{"compound": "CuAu-I ordered InGaAs2", "space_group": "P-4m2", "system": "neutral Li interstitial, 32-atom cell, from the pure elements", "method": "PET-OMat-S (machine-learned potential)", "E_f [eV]": -0.5}
{"compound": "V6GaGe", "space_group": "No. 200", "system": "neutral point defect Ga_{Ge}, 32-atom supercell, referenced to the pure elements", "method": "MACE-MPA-0 (machine-learned potential)", "E_f [eV]": 0.5}
{"compound": "MoSSe", "space_group": "No. 156", "system": "neutral point defect v_{Se} (site 3 of 4), 36-atom supercell, referenced to the pure elements", "method": "MACE-MPA-0+D3(BJ) (machine-learned potential)", "E_f [eV]": 2.7}
{"compound": "CoPd3", "space_group": "Pm-3m", "system": "neutral Pd-on-Co antisite, 32-atom cell, Co-rich", "method": "SCAN", "remark": "doubtful: it includes the strain energy of another functional's geometry", "E_f [eV]": -2.9}
{"compound": "NiAs-type platinum monobismuthide", "system": "neutral point defect v_{Pt}, 48-atom supercell, Bi-rich conditions", "method": "DFT (PBEsol)", "E_f [eV]": 0.1}
{"compound": "rhodium metal (Rh)", "space_group": "No. 225", "system": "neutral point defect O_{i}, 27-atom supercell, referenced to the pure elements", "method": "SevenNet-l3i5 (machine-learned potential)", "E_f [eV]": 0.8}
{"compound": "CoZnSiO4", "space_group": "Imma", "system": "neutral Co-on-Si antisite, 28-atom cell, from the pure elements", "method": "DFT (PBEsol)", "E_f [eV]": 4.2}
{"compound": "palladium ditelluride (PdTe2)", "space_group": "No. 205", "system": "neutral point defect Te_{i}, 24-atom supercell, Te-rich conditions", "method": "DFT (r2SCAN)", "remark": "doubtful: it includes the strain energy of another functional's geometry", "E_f [eV]": 3.0}
{"compound": "calcium carbide (CaC2)", "space_group": "No. 139", "system": "neutral point defect v_{C}, 48-atom supercell, Ca-rich conditions", "method": "r2SCAN+rVV10", "E_f [eV]": 2.9}
{"compound": "Li2AgIn", "space_group": "No. 216", "system": "neutral point defect Li_{In}, 32-atom supercell, referenced to the pure elements", "method": "r2SCAN+rVV10", "remark": "doubtful: it includes the strain energy of another functional's geometry", "E_f [eV]": 0.9}
{"compound": "MnZnO2", "space_group": "P1", "system": "neutral O vacancy (site 3 of 4), 32-atom cell, from the pure elements", "method": "revPBE", "remark": "doubtful: it includes the strain energy of another functional's geometry", "E_f [eV]": 3.4}
{"compound": "NbCo2Al", "space_group": "No. 123", "system": "neutral point defect v_{Al}, 32-atom supercell, referenced to the pure elements", "method": "MACE-MPA-0 (machine-learned potential)", "E_f [eV]": 3.3}